[r2SCAN+SOC] tetragonal Zr2TaRh in P4/mmm, tetragonal: density of states within about 0.4 eV of the Fermi level = 0.835 states/eV per atom